compound; space group; functional; bulk modulus [GPa]
triclinic MnFeO3; P-1; r2SCAN+U; 189